First-principles data

HSE06 run on wurtzite GaN [P63mc], Ca on Ga's site next to Li on Ga's site, charge -2, spin 1/2, about Cs symmetry, nucleus: Ga with 4 N at 1.90 to 1.96 Å, 1.9 Å from the atom with the most spin, mean of 2 alike (remark: the isotropic part lacks core polarization) finished: Fermi contact term for ⁶⁹Ga = -105 MHz, Ga-69 dipolar hyperfine constant A_dip (A∥ = A_iso + 2A_dip) = -1.40 MHz